Relaxed structures from a DFT study of these cases, among others:
- the reaction Hf(OCH3)2* + F* + CH3OH(g) → Hf(OCH3)3* + HF(g) at the added Hf atom (originally bonded to 6 F) on HfF4(100) with one added HfF4 unit
- the reaction Hf(OCH3)3* + F* → HfF(OCH3)3(g) at the added Hf atom (originally bonded to 6 F) on HfF4(100) with one added HfF4 unit
- the reaction Hf* + 4 F* → HfF4(g) at the added Hf atom (originally bonded to 6 F) on HfF4(100) with one added HfF4 unit
- the reaction Hf* + 4 F* + 3 CH3OH(g) → HfF(OCH3)3(g) + 3 HF(g) at the added Hf atom (originally bonded to 6 F) on HfF4(100) with one added HfF4 unit
- the etch reaction HfF4(s) + 3 CH3OH(g) → HfF(OCH3)3(g) + 3 HF(g) of bulk HfF4 (C2/c)
- the reaction Hf(OCH3)2* + F* + Si(CH3)3(OCH3)(g) → Hf(OCH3)3* + SiF(CH3)3(g) at the added Hf atom (originally bonded to 6 F) on HfF4(100) with one added HfF4 unit
- the reaction Hf* + 4 F* + 3 Si(CH3)3(OCH3)(g) → HfF(OCH3)3(g) + 3 SiF(CH3)3(g) at the added Hf atom (originally bonded to 6 F) on HfF4(100) with one added HfF4 unit
- the added Hf atom (originally bonded to 6 F) carrying 2 OCH3 (the surface has 2 F fewer) on HfF4(100) with one added HfF4 unit

They can include metastable forms and reference structures, such as a clean host or a free molecule. Learned potentials proposed many of the starting structures, and made any amorphous part.

A slab (C3F129H9Hf33O3), relaxed in r2SCAN+rVV10 with the first 54 atoms held:
177
Lattice="12.5099 0 0 -3.1301 12.1119 0 0 0 35" pbc="T T F"
F 6.862 3.337 6
F -0.847 4.198 6.009
F -0.958 9.393 6
F 3.844 10.254 6.009
F 12.185 1.041 6.611
F 3.534 3.062 6.595
F 4.365 7.097 6.611
F 8.224 9.118 6.595
F 9.27 5.714 6.898
F 1.45 11.769 6.898
F 7.005 0.626 7.086
F -0.815 6.682 7.086
F 9.272 3.13 7.294
F 1.452 9.186 7.294
Hf 7.364 2.529 7.61
Hf 10.753 4.718 7.566
Hf -0.456 8.585 7.61
Hf 2.933 10.774 7.566
F 1.586 2.205 8.095
F 6.276 8.261 8.095
F 4.196 5.037 8.199
F 8.885 11.093 8.199
F 5.468 2.561 8.308
F 10.158 8.617 8.308
F 11.482 2.902 8.389
F 3.661 8.958 8.389
Hf -0.117 1.059 8.47
Hf 3.429 3.119 8.461
Hf 4.573 7.115 8.47
Hf 8.118 9.175 8.461
F 7.421 4.031 8.985
F -0.319 5.206 9.028
F -0.399 10.087 8.985
F 4.371 11.262 9.028
F 1.973 4.347 9.243
F 6.662 10.404 9.243
F 10.512 0.708 9.254
F 3.602 1.217 9.28
F 8.157 1.512 9.276
F 6.129 6.044 9.302
F 2.691 6.764 9.254
F 8.292 7.274 9.28
F 0.337 7.568 9.277
F -1.691 12.1 9.302
F 9.638 5.04 9.384
F 1.818 11.096 9.384
F 0.243 1.979 10.409
F 4.248 3.604 10.396
Hf 7.881 5.522 10.368
Hf 1.084 5.927 10.354
F 4.932 8.034 10.409
F 8.938 9.661 10.396
Hf 0.06 11.578 10.368
Hf 5.774 11.983 10.354
F 7.173 0.316 11.416
F 6.292 4.59 11.42
F 2.771 5.387 11.43
F -0.666 6.399 11.401
F 0.858 9.905 11.363
F 5.282 10.25 11.45
F -1.523 10.657 11.424
F 7.438 11.435 11.425
F 4.65 0.389 11.517
F 2.283 0.939 11.496
F 9.47 1.521 11.509
F 8.689 3.921 11.468
F 0.604 4.205 11.473
F 9.356 6.429 11.515
F 6.975 6.972 11.522
F 1.621 7.544 11.544
F -0.032 0.39 12.28
Hf 0.914 2.268 12.332
Hf 4.388 4.419 12.316
F 4.698 6.43 12.333
Hf 5.603 8.328 12.334
Hf 9.064 10.482 12.303
F 2.794 3.077 12.386
F 7.471 9.125 12.357
F 5.195 2.572 12.722
F 3.612 8.585 12.745
F 9.861 8.626 12.739
F 11.44 2.583 12.781
F 2.604 10.794 12.908
Hf 5.98 0.705 13.12
F 7.571 2.043 13.075
Hf 9.425 2.861 13.131
Hf 10.655 6.774 13.127
Hf 1.613 8.961 13.078
F 10.328 4.759 13.169
F -0.265 8.16 13.169
F 0.308 10.43 13.729
F -0.112 5.763 13.791
F 5.661 4.763 13.948
F 5.581 9.695 13.933
F -2.187 10.844 13.911
F 4.134 0.555 14.041
F 9.706 0.928 14.003
F 1.576 1.135 13.951
F 0.977 3.561 14.005
F 8.029 4.185 13.971
F 3.157 4.911 14.025
F 8.66 6.594 13.961
F 6.267 7.289 14.045
F 7.854 10.924 13.975
F 1.917 7.138 14.098
F 4.411 11.834 14.077
F 2.39 9.469 15.004
Hf -0.662 11.694 15.031
F 6.175 1.545 15.059
F 10.032 3.124 15.08
Hf 1.398 5.308 15.058
Hf 7.157 5.692 15.075
F -1.763 7.323 15.063
Hf 6.148 11.3 15.12
F -0.921 9.689 15.676
F 2.807 1.367 16.042
F -0.276 4.377 16.033
F 6.972 9.673 16.092
F 6.72 3.924 16.223
F 8.863 5.162 16.152
F 5.384 6.055 16.157
F 0.412 6.719 16.154
F 4.529 10.448 16.235
F 0.991 11.273 16.223
F 8.436 0.763 16.266
F 2.149 3.878 16.416
F 2.791 6.273 16.374
F 7.549 7.214 16.439
F -2.2 11.856 16.389
F 7.635 12.038 16.385
Hf 6.966 2.011 16.965
Hf 10.447 4.098 16.98
F 1.111 8.806 17.032
Hf 2.571 10.196 16.968
F 11.318 2.192 17.097
F 4.93 2.375 17.134
Hf -0.916 8.08 17.052
F 9.602 8.483 17.213
F 6.212 0.064 17.261
F 10.767 6.101 17.296
F 8.741 2.965 17.405
F 3.637 8.482 17.51
Hf 3.022 2.56 17.773
Hf 4.186 6.519 17.808
Hf 12.111 0.446 17.919
F 1.059 1.951 17.94
Hf 7.587 8.719 17.911
F 4.058 4.522 17.982
F -0.873 9.953 18.064
F 8.571 10.538 18.176
F 3.381 0.656 18.357
F 5.961 7.234 18.376
F 6.129 9.77 18.595
F 10.712 4.029 18.841
F -0.378 7.557 18.793
F 6.813 2.029 18.855
O 1.824 10.475 18.88
H 3.911 10.465 19.18
F 10.944 0.782 19.349
F -2.07 11.931 19.288
F 3.352 6.619 19.493
F 8.29 7.988 19.507
F 2.837 2.959 19.61
C 2.983 10.733 19.713
Hf -0.156 11.074 19.7
H 3.031 11.787 19.978
H 2.931 10.101 20.599
O -0.64 9.667 20.841
O 3.716 0.136 20.992
H 5.021 1.723 21.104
H -2.077 8.227 21.103
H -0.413 7.729 21.452
C -1.127 8.549 21.534
C 4.32 1.161 21.728
H 3.559 1.853 22.095
H 4.86 0.741 22.582
H -1.272 8.802 22.587

A slab (C3F129H9Hf33O3), relaxed in r2SCAN+rVV10 with the first 54 atoms held:
177
Lattice="12.5099 0 0 -3.1301 12.1119 0 0 0 35" pbc="T T F"
F 6.862 3.337 6
F -0.847 4.198 6.009
F -0.958 9.393 6
F 3.844 10.254 6.009
F 12.185 1.041 6.611
F 3.534 3.062 6.595
F 4.365 7.097 6.611
F 8.224 9.118 6.595
F 9.27 5.714 6.898
F 1.45 11.769 6.898
F 7.005 0.626 7.086
F -0.815 6.682 7.086
F 9.272 3.13 7.294
F 1.452 9.186 7.294
Hf 7.364 2.529 7.61
Hf 10.753 4.718 7.566
Hf -0.456 8.585 7.61
Hf 2.933 10.774 7.566
F 1.586 2.205 8.095
F 6.276 8.261 8.095
F 4.196 5.037 8.199
F 8.885 11.093 8.199
F 5.468 2.561 8.308
F 10.158 8.617 8.308
F 11.482 2.902 8.389
F 3.661 8.958 8.389
Hf -0.117 1.059 8.47
Hf 3.429 3.119 8.461
Hf 4.573 7.115 8.47
Hf 8.118 9.175 8.461
F 7.421 4.031 8.985
F -0.319 5.206 9.028
F -0.399 10.087 8.985
F 4.371 11.262 9.028
F 1.973 4.347 9.243
F 6.662 10.404 9.243
F 10.512 0.708 9.254
F 3.602 1.217 9.28
F 8.157 1.512 9.276
F 6.129 6.044 9.302
F 2.691 6.764 9.254
F 8.292 7.274 9.28
F 0.337 7.568 9.277
F -1.691 12.1 9.302
F 9.638 5.04 9.384
F 1.818 11.096 9.384
F 0.243 1.979 10.409
F 4.248 3.604 10.396
Hf 7.881 5.522 10.368
Hf 1.084 5.927 10.354
F 4.932 8.034 10.409
F 8.938 9.661 10.396
Hf 0.06 11.578 10.368
Hf 5.774 11.983 10.354
F 7.174 0.316 11.416
F 6.292 4.59 11.42
F 2.771 5.387 11.43
F -0.667 6.399 11.401
F 0.857 9.905 11.363
F 5.282 10.25 11.45
F -1.523 10.658 11.424
F 7.438 11.435 11.425
F 4.65 0.389 11.517
F 2.283 0.939 11.496
F 9.47 1.521 11.509
F 8.689 3.921 11.468
F 0.604 4.205 11.473
F 9.356 6.429 11.515
F 6.975 6.972 11.521
F 1.621 7.544 11.544
F -0.032 0.39 12.28
Hf 0.914 2.268 12.331
Hf 4.388 4.419 12.316
F 4.698 6.43 12.333
Hf 5.603 8.328 12.334
Hf 9.064 10.482 12.303
F 2.794 3.077 12.386
F 7.471 9.125 12.357
F 5.195 2.572 12.722
F 3.612 8.585 12.744
F 9.862 8.627 12.739
F 11.439 2.583 12.781
F 2.604 10.795 12.905
Hf 5.98 0.705 13.12
F 7.572 2.043 13.075
Hf 9.425 2.861 13.131
Hf 10.655 6.774 13.127
Hf 1.614 8.962 13.078
F 10.328 4.76 13.17
F -0.265 8.16 13.169
F 0.309 10.429 13.731
F -0.111 5.763 13.789
F 5.661 4.763 13.949
F 5.581 9.695 13.933
F -2.186 10.845 13.91
F 4.135 0.554 14.041
F 9.706 0.927 14.002
F 1.577 1.135 13.951
F 0.978 3.561 14.005
F 8.029 4.186 13.97
F 3.157 4.912 14.024
F 8.66 6.595 13.962
F 6.267 7.289 14.045
F 7.854 10.923 13.976
F 1.917 7.139 14.099
F 4.409 11.833 14.079
F 2.394 9.471 15.002
Hf -0.662 11.694 15.031
F 6.174 1.546 15.059
F 10.03 3.123 15.08
Hf 1.398 5.308 15.058
Hf 7.157 5.693 15.076
F -1.763 7.322 15.064
Hf 6.148 11.299 15.121
F -0.924 9.688 15.675
F 2.808 1.366 16.043
F -0.277 4.377 16.031
F 6.973 9.673 16.092
F 6.72 3.924 16.224
F 8.864 5.163 16.151
F 5.384 6.054 16.158
F 0.411 6.716 16.154
F 4.531 10.448 16.237
F 0.989 11.272 16.223
F 8.436 0.764 16.266
F 2.149 3.877 16.415
F 2.791 6.272 16.374
F 7.549 7.214 16.44
F -2.2 11.856 16.389
F 7.634 12.038 16.385
Hf 6.965 2.011 16.965
Hf 10.447 4.098 16.98
F 1.112 8.805 17.024
Hf 2.571 10.196 16.967
F 11.317 2.192 17.094
F 4.93 2.376 17.135
Hf -0.915 8.079 17.051
F 9.604 8.482 17.216
F 6.209 0.064 17.259
F 10.768 6.1 17.3
F 8.74 2.965 17.406
F 3.636 8.48 17.507
Hf 3.021 2.561 17.772
Hf 4.186 6.519 17.808
Hf 12.111 0.447 17.918
F 1.058 1.951 17.938
Hf 7.589 8.719 17.912
F 4.058 4.522 17.983
F -0.869 9.952 18.063
F 8.572 10.539 18.176
F 3.382 0.658 18.36
F 5.96 7.233 18.377
F 6.13 9.77 18.595
F 10.715 4.024 18.84
F -0.365 7.557 18.789
F 6.812 2.025 18.856
O 1.823 10.469 18.878
H 3.913 10.462 19.161
F 10.944 0.784 19.348
F -2.068 11.933 19.287
F 3.35 6.621 19.492
F 8.287 7.991 19.511
F 2.832 2.961 19.609
C 2.987 10.719 19.705
Hf -0.156 11.074 19.7
H 3.036 11.771 19.984
H 2.947 10.075 20.583
O -0.66 9.679 20.846
O 3.729 0.133 20.988
H 5.047 1.712 21.06
H -0.668 7.675 21.241
H 10.293 8.506 21.472
C -1.136 8.594 21.596
C 4.35 1.164 21.702
H 3.599 1.866 22.068
H 4.899 0.753 22.553
H -0.904 8.742 22.654

A slab (C3F129H9Hf33O3), relaxed in r2SCAN+rVV10 with the first 54 atoms held:
177
Lattice="12.5099 0 0 -3.1301 12.1119 0 0 0 35" pbc="T T F"
F 6.862 3.337 6
F -0.847 4.198 6.009
F -0.958 9.393 6
F 3.844 10.254 6.009
F 12.185 1.041 6.611
F 3.534 3.062 6.595
F 4.365 7.097 6.611
F 8.224 9.118 6.595
F 9.27 5.714 6.898
F 1.45 11.769 6.898
F 7.005 0.626 7.086
F -0.815 6.682 7.086
F 9.272 3.13 7.294
F 1.452 9.186 7.294
Hf 7.364 2.529 7.61
Hf 10.753 4.718 7.566
Hf -0.456 8.585 7.61
Hf 2.933 10.774 7.566
F 1.586 2.205 8.095
F 6.276 8.261 8.095
F 4.196 5.037 8.199
F 8.885 11.093 8.199
F 5.468 2.561 8.308
F 10.158 8.617 8.308
F 11.482 2.902 8.389
F 3.661 8.958 8.389
Hf -0.117 1.059 8.47
Hf 3.429 3.119 8.461
Hf 4.573 7.115 8.47
Hf 8.118 9.175 8.461
F 7.421 4.031 8.985
F -0.319 5.206 9.028
F -0.399 10.087 8.985
F 4.371 11.262 9.028
F 1.973 4.347 9.243
F 6.662 10.404 9.243
F 10.512 0.708 9.254
F 3.602 1.217 9.28
F 8.157 1.512 9.276
F 6.129 6.044 9.302
F 2.691 6.764 9.254
F 8.292 7.274 9.28
F 0.337 7.568 9.277
F -1.691 12.1 9.302
F 9.638 5.04 9.384
F 1.818 11.096 9.384
F 0.243 1.979 10.409
F 4.248 3.604 10.396
Hf 7.881 5.522 10.368
Hf 1.084 5.927 10.354
F 4.932 8.034 10.409
F 8.938 9.661 10.396
Hf 0.06 11.578 10.368
Hf 5.774 11.983 10.354
F 7.173 0.312 11.417
F 6.292 4.589 11.42
F 2.771 5.388 11.429
F -0.668 6.4 11.4
F 0.857 9.904 11.363
F 5.283 10.25 11.449
F -1.523 10.658 11.427
F 7.44 11.437 11.423
F 4.649 0.388 11.519
F 2.283 0.938 11.499
F 9.471 1.522 11.506
F 8.688 3.923 11.468
F 0.603 4.206 11.472
F 9.356 6.434 11.512
F 6.974 6.969 11.523
F 1.618 7.544 11.546
F -0.031 0.391 12.284
Hf 0.913 2.269 12.331
Hf 4.389 4.419 12.316
F 4.698 6.43 12.335
Hf 5.602 8.328 12.336
Hf 9.062 10.482 12.304
F 2.794 3.078 12.384
F 7.47 9.123 12.351
F 5.192 2.572 12.722
F 3.609 8.586 12.744
F 9.86 8.629 12.747
F 11.44 2.583 12.779
F 2.601 10.795 12.91
Hf 5.981 0.707 13.123
F 7.57 2.045 13.066
Hf 9.425 2.858 13.13
Hf 10.653 6.773 13.124
Hf 1.612 8.964 13.078
F 10.328 4.76 13.166
F -0.267 8.161 13.173
F 0.303 10.431 13.73
F -0.112 5.765 13.789
F 5.664 4.762 13.949
F 5.576 9.694 13.93
F -2.193 10.852 13.917
F 4.136 0.554 14.047
F 9.7 0.926 13.999
F 1.578 1.142 13.959
F 0.978 3.565 14
F 8.03 4.18 13.975
F 3.159 4.915 14.02
F 8.659 6.593 13.958
F 6.269 7.289 14.047
F 7.848 10.918 13.968
F 1.917 7.141 14.1
F 4.403 11.836 14.087
F 2.379 9.472 15.008
Hf -0.662 11.697 15.03
F 6.175 1.561 15.056
F 10.039 3.124 15.074
Hf 1.401 5.31 15.053
Hf 7.16 5.69 15.078
F -1.764 7.311 15.066
Hf 6.146 11.296 15.125
F -0.933 9.682 15.674
F -0.266 4.375 16.029
F 2.82 1.364 16.055
F 8.879 5.165 16.144
F 6.965 9.658 16.085
F 6.725 3.932 16.234
F 5.383 6.055 16.159
F 0.413 6.715 16.16
F 4.529 10.447 16.241
F 0.972 11.269 16.232
F 8.441 0.764 16.271
F 2.166 3.881 16.398
F 2.791 6.275 16.373
F 7.549 7.203 16.447
F -2.182 11.849 16.414
F 7.645 12.02 16.36
Hf 6.972 2.011 16.968
Hf 10.457 4.09 16.975
Hf -0.922 8.074 17.038
F 1.09 8.809 17.031
Hf 2.562 10.199 16.973
F 11.315 2.185 17.076
F 6.198 0.068 17.236
F 4.937 2.381 17.159
F 9.601 8.47 17.203
F 10.783 6.094 17.307
F 8.749 2.973 17.404
F 3.622 8.481 17.51
Hf 3.02 2.577 17.773
Hf 4.185 6.524 17.807
Hf 12.118 0.444 17.918
F 1.051 1.975 17.897
Hf 7.589 8.722 17.909
F 4.057 4.526 17.99
F -0.906 9.989 18.059
F 8.598 10.528 18.152
F 3.371 0.683 18.4
F 5.955 7.25 18.376
F 6.145 9.788 18.596
F 10.755 4.009 18.835
F -0.419 7.609 18.808
F 6.846 2.002 18.854
O 1.782 10.477 18.858
H 3.876 10.511 19.115
F 10.824 0.751 19.253
F 3.345 6.624 19.489
F 8.291 8.007 19.512
O -2.141 12.033 19.489
F 2.746 2.999 19.595
C 2.949 10.722 19.683
Hf -0.226 11.085 19.678
H 2.974 11.761 20.006
H 2.938 10.039 20.531
H 0.588 1.658 20.596
C 0.708 0.586 20.755
F 3.88 0.057 20.929
O -0.703 9.748 20.895
H 12.313 0.163 21.187
H -0.915 7.739 21.202
H 1.546 0.445 21.443
C -1.173 8.684 21.682
H -2.259 8.748 21.776
H -0.72 8.731 22.674

A slab (C3F129H9Hf33O3), relaxed in r2SCAN+rVV10 with the first 54 atoms held:
177
Lattice="12.5099 0 0 -3.1301 12.1119 0 0 0 35" pbc="T T F"
F 6.862 3.337 6
F -0.847 4.198 6.009
F -0.958 9.393 6
F 3.844 10.254 6.009
F 12.185 1.041 6.611
F 3.534 3.062 6.595
F 4.365 7.097 6.611
F 8.224 9.118 6.595
F 9.27 5.714 6.898
F 1.45 11.769 6.898
F 7.005 0.626 7.086
F -0.815 6.682 7.086
F 9.272 3.13 7.294
F 1.452 9.186 7.294
Hf 7.364 2.529 7.61
Hf 10.753 4.718 7.566
Hf -0.456 8.585 7.61
Hf 2.933 10.774 7.566
F 1.586 2.205 8.095
F 6.276 8.261 8.095
F 4.196 5.037 8.199
F 8.885 11.093 8.199
F 5.468 2.561 8.308
F 10.158 8.617 8.308
F 11.482 2.902 8.389
F 3.661 8.958 8.389
Hf -0.117 1.059 8.47
Hf 3.429 3.119 8.461
Hf 4.573 7.115 8.47
Hf 8.118 9.175 8.461
F 7.421 4.031 8.985
F -0.319 5.206 9.028
F -0.399 10.087 8.985
F 4.371 11.262 9.028
F 1.973 4.347 9.243
F 6.662 10.404 9.243
F 10.512 0.708 9.254
F 3.602 1.217 9.28
F 8.157 1.512 9.276
F 6.129 6.044 9.302
F 2.691 6.764 9.254
F 8.292 7.274 9.28
F 0.337 7.568 9.277
F -1.691 12.1 9.302
F 9.638 5.04 9.384
F 1.818 11.096 9.384
F 0.243 1.979 10.409
F 4.248 3.604 10.396
Hf 7.881 5.522 10.368
Hf 1.084 5.927 10.354
F 4.932 8.034 10.409
F 8.938 9.661 10.396
Hf 0.06 11.578 10.368
Hf 5.774 11.983 10.354
F 7.167 0.306 11.438
F 6.281 4.588 11.4
F 2.776 5.402 11.427
F -0.661 6.361 11.42
F 0.838 9.958 11.44
F -1.529 10.654 11.426
F 7.469 11.464 11.417
F 4.657 0.388 11.516
F 2.283 0.918 11.526
F 9.451 1.539 11.474
F 8.664 3.918 11.454
F 0.614 4.2 11.462
F 9.354 6.447 11.514
F 6.965 6.957 11.514
F 1.615 7.567 11.514
F 5.296 10.262 11.455
Hf 0.919 2.266 12.346
Hf 4.386 4.422 12.3
Hf 5.603 8.33 12.332
F 7.469 9.124 12.297
Hf 9.079 10.477 12.31
F 0.001 0.388 12.358
F 2.786 3.078 12.357
F 4.687 6.444 12.37
F 5.166 2.566 12.724
F 11.437 2.575 12.73
F 3.601 8.633 12.711
F 9.856 8.627 12.761
F 2.517 10.811 13.041
Hf 5.95 0.715 13.142
F 7.556 2.056 13.097
Hf 9.43 2.858 13.098
F 10.347 4.747 13.079
Hf 10.659 6.761 13.123
F -0.266 8.123 13.106
Hf 1.599 8.941 13.108
F 9.729 0.934 13.916
F 5.708 4.734 13.892
F 5.602 9.668 13.942
F 7.854 10.86 13.942
F 4.049 0.528 14.042
F 0.937 3.611 13.958
F 8.076 4.185 13.971
F 3.201 4.854 14.011
F -0.2 5.781 13.959
F 8.736 6.575 14.008
F 1.933 7.032 14.011
F 6.365 7.281 13.993
F 0.243 10.28 13.983
F -2.156 10.841 13.968
F 4.424 11.842 14.018
F 1.605 1.21 14.065
F 10.115 3.168 15.03
F 2.324 9.278 15.012
F 6.094 1.531 15.072
Hf 1.471 5.283 15.082
Hf 7.147 5.655 15.052
F -1.708 7.488 15.059
Hf 6.156 11.341 15.066
Hf -0.691 11.744 15.15
F 5.353 6.11 15.979
F 8.43 0.829 16.146
F 7.705 12.103 16.126
F 2.207 3.678 16.223
F 6.707 3.913 16.187
F -0.176 4.424 16.159
F 8.905 5.207 16.15
F 0.553 6.823 16.186
F 6.944 9.756 16.187
F -1.061 9.897 16.154
F 4.573 10.486 16.177
F 1.065 11.22 16.217
F 2.942 1.205 16.398
F 2.829 6.035 16.426
F 7.53 7.172 16.426
F -2.332 12.014 16.389
Hf 10.452 4.119 16.942
Hf 2.68 10.136 16.939
Hf 6.964 1.996 16.991
Hf -0.868 8.046 16.98
F 3.586 8.296 16.978
F 11.276 2.255 17.091
F 9.591 8.44 17.107
F 6.237 0.057 17.212
F 8.749 2.995 17.334
F 10.89 6.138 17.309
F 0.991 8.958 17.324
F 4.952 2.394 17.355
Hf 4.408 6.559 17.815
Hf 7.702 8.653 17.798
F 1.027 1.954 17.929
Hf 2.989 2.703 17.879
Hf 11.838 0.47 17.96
F 3.874 4.547 18.089
F 5.741 8.293 18.106
F 8.416 10.472 18.222
F 9.985 0.285 18.47
F 6.059 5.849 18.5
H 0.466 11.452 18.706
F 10.632 4.116 18.822
F 2.894 10.094 18.808
F 6.995 1.931 18.875
H 1.504 5.262 18.908
F -0.957 8.189 18.851
F -2.213 11.909 19.114
H 5.032 0.286 19.232
O 3.235 1.29 19.317
C 3.986 0.067 19.421
F 3.399 6.921 19.371
F 8.111 7.955 19.486
O 2.099 3.398 19.619
O 11.831 1.482 19.815
H 0.263 4.371 19.824
C 1.327 4.606 19.763
H 9.828 1.981 20.019
Hf 1.331 1.538 20.393
H 0.738 11.777 20.424
C 10.706 1.861 20.644
H 1.646 5.12 20.667
H 10.945 2.793 21.148
H 10.531 1.073 21.377
F 2.008 0.261 21.62
F 0.767 2.655 21.831

A slab (C3F129H9Hf33O3), relaxed in r2SCAN+rVV10 with the first 54 atoms held:
177
Lattice="12.5099 0 0 -3.1301 12.1119 0 0 0 35" pbc="T T F"
F 6.862 3.337 6
F -0.847 4.198 6.009
F -0.958 9.393 6
F 3.844 10.254 6.009
F 12.185 1.041 6.611
F 3.534 3.062 6.595
F 4.365 7.097 6.611
F 8.224 9.118 6.595
F 9.27 5.714 6.898
F 1.45 11.769 6.898
F 7.005 0.626 7.086
F -0.815 6.682 7.086
F 9.272 3.13 7.294
F 1.452 9.186 7.294
Hf 7.364 2.529 7.61
Hf 10.753 4.718 7.566
Hf -0.456 8.585 7.61
Hf 2.933 10.774 7.566
F 1.586 2.205 8.095
F 6.276 8.261 8.095
F 4.196 5.037 8.199
F 8.885 11.093 8.199
F 5.468 2.561 8.308
F 10.158 8.617 8.308
F 11.482 2.902 8.389
F 3.661 8.958 8.389
Hf -0.117 1.059 8.47
Hf 3.429 3.119 8.461
Hf 4.573 7.115 8.47
Hf 8.118 9.175 8.461
F 7.421 4.031 8.985
F -0.319 5.206 9.028
F -0.399 10.087 8.985
F 4.371 11.262 9.028
F 1.973 4.347 9.243
F 6.662 10.404 9.243
F 10.512 0.708 9.254
F 3.602 1.217 9.28
F 8.157 1.512 9.276
F 6.129 6.044 9.302
F 2.691 6.764 9.254
F 8.292 7.274 9.28
F 0.337 7.568 9.277
F -1.691 12.1 9.302
F 9.638 5.04 9.384
F 1.818 11.096 9.384
F 0.243 1.979 10.409
F 4.248 3.604 10.396
Hf 7.881 5.522 10.368
Hf 1.084 5.927 10.354
F 4.932 8.034 10.409
F 8.938 9.661 10.396
Hf 0.06 11.578 10.368
Hf 5.774 11.983 10.354
F 7.174 0.308 11.44
F 6.286 4.59 11.408
F 2.778 5.404 11.427
F -0.666 6.368 11.417
F 0.839 9.958 11.445
F -1.531 10.655 11.417
F 7.456 11.455 11.425
F 4.666 0.389 11.507
F 2.286 0.925 11.509
F 9.454 1.531 11.488
F 8.673 3.914 11.451
F 0.609 4.208 11.463
F 9.352 6.439 11.518
F 6.969 6.963 11.518
F 1.613 7.565 11.52
F 5.292 10.256 11.454
F -0.009 0.387 12.334
Hf 0.918 2.269 12.336
Hf 4.388 4.422 12.305
Hf 5.602 8.328 12.335
F 7.468 9.126 12.321
Hf 9.074 10.479 12.309
F 2.787 3.082 12.351
F 4.692 6.442 12.368
F 5.172 2.57 12.729
F 11.438 2.575 12.739
F 3.603 8.622 12.721
F 9.858 8.623 12.743
F 2.532 10.804 13.033
Hf 5.954 0.714 13.14
F 7.561 2.055 13.109
Hf 9.431 2.858 13.105
F 10.349 4.75 13.097
Hf 10.658 6.765 13.122
F -0.265 8.126 13.117
Hf 1.605 8.943 13.116
F 9.73 0.93 13.95
F 8.073 4.204 13.946
F 5.698 4.745 13.912
F -0.19 5.793 13.942
F 5.587 9.67 13.944
F -2.147 10.823 13.929
F 4.06 0.51 14.004
F 1.614 1.203 13.996
F 0.942 3.612 13.961
F 3.195 4.853 14.012
F 8.731 6.594 14.01
F 1.938 7.042 14.02
F 6.351 7.284 14.015
F 0.251 10.277 13.977
F 7.858 10.871 13.97
F 4.423 11.843 14.027
F 10.103 3.153 15.039
F 2.312 9.296 15.037
F 6.093 1.522 15.076
Hf 1.462 5.292 15.075
Hf 7.159 5.661 15.06
F -1.72 7.489 15.068
Hf 6.14 11.328 15.08
Hf -0.694 11.745 15.11
F -0.192 4.453 16.126
F 8.938 5.184 16.129
F 5.386 6.101 16.053
F -1.086 9.917 16.135
F 8.417 0.817 16.178
F 2.947 1.293 16.207
F 6.764 3.913 16.172
F 0.544 6.833 16.194
F 6.896 9.692 16.173
F 4.535 10.506 16.21
F 1.026 11.253 16.237
F -2.391 12.104 16.211
F 2.183 3.709 16.26
F 7.622 12.033 16.257
F 2.852 6.061 16.385
F 7.573 7.137 16.474
Hf 6.969 2.009 16.999
F 11.386 2.249 17.034
Hf 10.475 4.091 16.953
Hf -0.894 8.06 16.979
Hf 2.631 10.175 16.977
F 3.543 8.333 17.078
F 9.572 8.535 17.118
F 6.19 0.102 17.258
F 4.958 2.537 17.259
F 10.866 6.142 17.325
F 0.947 8.978 17.332
F 8.781 2.981 17.367
Hf 3.016 2.625 17.815
Hf 4.324 6.531 17.848
Hf 7.679 8.657 17.81
F 1.091 1.935 17.902
Hf 11.954 0.469 17.956
F 5.741 8.19 18.134
F 3.604 4.545 18.204
F 8.219 10.521 18.309
F 5.883 5.704 18.596
F -1.967 11.565 18.62
F 10.173 0.65 18.653
F 3.452 0.811 18.684
F 10.786 4.047 18.82
F 6.921 2.029 18.877
F -0.999 8.187 18.855
F 2.784 10.17 18.852
F 3.322 6.927 19.405
F 8.128 7.92 19.476
O 2.579 2.687 19.827
O -0.12 0.917 19.979
H 1.013 4.063 19.974
Hf 1.977 0.599 20.238
C 1.951 3.811 20.48
H 2.624 4.665 20.456
H 11.179 2.494 20.594
C 11.469 1.5 20.931
O -0.306 11.158 20.852
H 10.584 0.871 20.991
H -0.075 9.13 20.994
H 1.427 10.079 21.034
C 0.387 10.047 21.363
H 1.736 3.529 21.509
H 11.967 1.557 21.896
F 1.702 1.3 22.004
H 0.35 10.061 22.455
